Simulation summary

BaAgPSe$_3$ [#11] was studied in SevenNet-l3i5 (machine-learned potential), where its average volume per atom equals 26.5 Å³/atom.